Computed values

r²SCAN+rVV10 run on RbY5Se8 (space group C2/m) finished: shortest Y–Se distance = 2.78 Å, shortest Rb–Se distance = 3.69 Å